LDA predicts that an antiparallel PtSe2 bilayer at the midpoint of the sliding path from AbC AcB to AbC BaC (at +2% biaxial strain, sites lettered from the bottom, anions in capitals) (remark: not checked against measurements) has an energy relative to AbC AcB stacking of 38.66 meV per unit cell and an interlayer spacing between the facing atomic planes of 2.733 Å.